First-principles data

At the B3LYP-D4/C-PCM level, the third transition state in the aqueous cleavage of the Si-F bond of Si(OH)3-F by water (helped by H3PO4) (3 further explicit waters, etchant at 1 mol/L, associative path; at this point: Si-F breaks and H transfer) shows a Si–F distance to the leaving group of 2.194 Å and a magnitude of the imaginary vibrational frequency of 205 cm⁻¹.
According to PBE0-D3(BJ), gaseous SiF4(NMe3) has a R(Si-F), central atom-ligand of 1.598 Å, a R(Si-N), central atom-ligand of 2.113 Å, a partial charge on the central Si from IAO population analysis of 2.02 e and a q(Si) of the central atom from Bader analysis of 3.33 e.
At the ωB97X-D3(BJ) level, gaseous SiFCl3⁻ (doublet, anion of: trichlorofluorosilane) shows a distance between Si and F of 1.622 Å, a distance from the Si centre to the nearest ligand Cl atom of 2.114 Å, a center-to-ligand d_max(Si–Cl) of 2.250 Å, a smallest angle subtended at silicon by two bonded chlorine atoms of 99 deg, a largest ∠Cl–Si–Cl of 158 deg and a smallest chlorine–silicon–fluorine angle of 94 deg.
At the ωB97X-V level, the TS of the ligand exchange MoF5(g) + Si2H6(g) → MoHF4(g) + SiH3SiH2F(g) (along the doublet reaction coordinate) shows a Si···F separation in the nascent bond of 1.94 Å and a forming-bond Si-F Mayer BO of 0.47.
According to ωB97X-D3(BJ), the product complex of the gas-phase reaction HF + Si(OCH3)(OSiH3)3 → CH3OH + SiF(OSiH3)3 (singlet; second reactant: a molecular model of a methoxy group; surface modeled: silica) has a Si-F internuclear distance for the bond formed in going from reactants to products of 1.60 Å and a Mayer bond order of the Si–F bond formed in the reaction of 1.11.
At the ωB97X-D3(BJ) level, gaseous SiF⁻ (triplet, anion of: fluorosilylidyne radical) shows a distance between Si and F of 1.697 Å.
At the ωB97X-D3(BJ) level, the reactant complex of the gas-phase ligand exchange WOF4 + SiH2Cl2 → WOClF3 + SiH2ClF (singlet) shows a Si-F internuclear distance for the bond formed in going from reactants to products of 2.91 Å and a Mayer bond order of the Si–F bond formed in the reaction of 0.03.
According to ωB97X-D3(BJ), the product complex of the gas-phase ligand exchange MoOF4 + SiH2Cl2 → MoOClF3 + SiH2ClF (singlet) has a Si-F internuclear distance for the bond formed in going from reactants to products of 1.63 Å and a Mayer bond order of the Si–F bond formed in the reaction of 0.92.
At the ωB97X-D3(BJ) level, the transition state for WF6 + cyclo[OSiH2OSiH2] → W(OSiH2OSiH2F)F5 in the gas phase (singlet path; second reactant: a molecular model of a siloxane ring of two Si; surface modeled: silica) shows a Si···F separation in the nascent bond of 1.81 Å and a forming-bond Si-F Mayer BO of 0.61.
According to ωB97X-D3(BJ), the gas-phase reaction Si(CH3)3(NHSi(CH3)3) + SiF(OSiH3)3 → SiF(CH3)3 + Si(CH3)3(NHSi(OSiH3)3) (second reactant: a molecular model of a fluoride; surface modeled: silica) has a length of the newly formed Si–F bond in the first product of 1.62 Å, a Si–F Mayer bond order in the first product (new bond) of 1.07, a Hirshfeld charge of Si in the first product of 0.45 e, a Si-N distance (new bond, second product) of 1.69 Å, a Mayer bond index for the Si-N bond formed in the second product of 1.25 and a Hirshfeld partial charge on Si at the reaction center of the second product of 0.58 e.
At the ωB97X-D3(BJ) level, the transition structure for the gas-phase conversion of WF6 and SiH(OSiH3)3 into WHF5 and SiF(OSiH3)3 (singlet path; second reactant: a molecular model of a hydride; surface modeled: silica) shows a Si···F separation in the nascent bond of 1.89 Å and a forming-bond Si-F Mayer BO of 0.53.
At the ωB97X-D3(BJ) level, gaseous SiF2(OtBu)⁺ (singlet, cation of: (tert-butoxo)difluorosilicon) shows a silicon–fluorine distance (centre to ligand) of 1.536 Å, a distance between Si and O of 1.531 Å, a bond angle ∠(F–Si–F) of 114 deg, a smallest fluorine–silicon–oxygen angle of 121 deg and a maximum F–Si–O valence angle of 126 deg.
At the ωB97X-D3(BJ) level, the reactant complex of the gas-phase ligand exchange InF3 + SiH3N(CH3)2 → In(N(CH3)2)F2 + SiH3F (singlet) shows a Si-F internuclear distance for the bond formed in going from reactants to products of 3.09 Å and a Mayer bond order of the Si–F bond formed in the reaction of 0.04.
At the ωB97X-D3(BJ) level, gaseous SiF3(OH) (name: trifluoro(hydroxy)silane) shows a silicon–fluorine distance (centre to ligand) of 1.578 Å, a distance between Si and O of 1.609 Å, a smallest angle subtended at silicon by two bonded fluorine atoms of 107 deg, a largest ∠F–Si–F of 109 deg, a smallest fluorine–silicon–oxygen angle of 108 deg and a maximum F–Si–O valence angle of 112 deg.
At the ωB97X-D3(BJ) level, the transition state of the gas-phase silylation InF3 + Si2H6 → In(SiH3)F2 + SiH3F (singlet path) shows a Si···F separation in the nascent bond of 1.87 Å and a forming-bond Si-F Mayer BO of 0.56.
At the B3LYP-D4/C-PCM level, the second intermediate in the aqueous cleavage of the Si-F bond of Si(OH)F2-F by acid hydrolysis with H3O⁺ (3 further explicit waters, etchant at 1 mol/L, associative path; at this point: adduct) shows a Si–F distance to the leaving group of 1.692 Å.